Calculated properties

YSbO4 (P-1) / r²SCAN / formation enthalpy -2.6 eV atom⁻¹
Al$_{31}$MnO$_{48}$ (P1) / HSE / calculated band gap E$_g$ 2.9 eV
Ta$_4$Bi$_5$NaO$_{18}$ (Cm) / G0W0 with the Bethe-Salpeter equation (from r2SCAN) (remark: estimated for the indirect exciton, with the direct one at 4.43 eV) / calculated G0W0+BSE optical gap 4.25 eV
Al$_8$Cu$_4$Y (I4/mmm) / r²SCAN / crystallographic density D$_x$ 4.77 g/cc / energy above the convex hull of competing phases -7 meV atom⁻¹ / cohesive energy 4.07 eV atom⁻¹ / DOS at the Fermi level 0.25 per eV per atom
BaCs$_2$P$_2$O$_7$ (P2$_1$/c), gap: G0W0, wavelength: 589, thickness: 500 / an independent-particle absorption spectrum (r2SCAN+rVV10, shifted to G0W0's gap) / calculated absorption onset offset E$_{onset}$ − E$_g$ 0.80 eV / index of refraction n for 589 nm light 1.59 / birefringence (λ = 589 nm) 0.023
TmNaTe$_2$ (R-3m) / r2SCAN+rVV10 / formation enthalpy -1.5 eV atom⁻¹
ZnTi$_4$Ge$_7$ (I-4m2) / LDA / shear modulus μ 93 GPa / tensile modulus 225 GPa
orthorhombic perovskite strontium zirconium trioxide (Pnma) / evGW0 from r2SCAN / minimum direct band gap (evGW0) 6.21 eV